Task: estimate the PBEsol result for orthorhombic CoIrMoRh [Pmmm, orthorhombic].
Answer: bulk modulus B0 318 GPa